Simulation summary

compound  space group  case  functional  remark  energy of substitution [eV]
A15 Nb3Sn  Pm-3n  Sb atom occupying a Sn lattice site (Sb_Sn), 1/8 substitution  AM05  doubtful: it includes the strain energy of another functional's geometry  -0.49
Mg2ZrTiN4  P2/m  Si atom occupying a N lattice site (Si_N) (next to 3 Mg, 1 Ti and 2 Zr), 1/16 substitution  r2SCAN meta-GGA  -  7.32
CsLi2H6N3  Cmcm  Ge atom occupying a N lattice site (Ge_N) (5-fold site), 1/12 substitution  HSE06 hybrid DFT  doubtful: it includes the strain energy of another functional's geometry  2.26
Ti2Ru3Ni2Al3  P4mm  Pd atom occupying a Ni lattice site (Pd_Ni) (next to 4 Al, 4 Ni, 2 Ru and 4 Ti), 1/8 substitution  r2SCAN meta-GGA  -  -0.35
Mg2Cd3ZnS6  P3m1  Ag atom occupying a Cd lattice site (Ag_Cd) (site 1 of 3), 1/12 substitution  DFT (PBEsol)  -  1.98
Sr3V2O8  R-3m  Rb substituting for Sr (6-fold site), 1 in 12  r2SCAN meta-GGA  -  5.77
Ti4VAl2C3  R3m  Si atom occupying a C lattice site (Si_C) (site 2 of 3), 1/12 substitution  r2SCAN+D3(BJ)  doubtful: it includes the strain energy of another functional's geometry  4.24
6R-TaS2  R3m  Ce atom occupying a Ta lattice site (Ce_Ta) (site 2 of 2), 1/8 substitution  rVV10  -  -0.02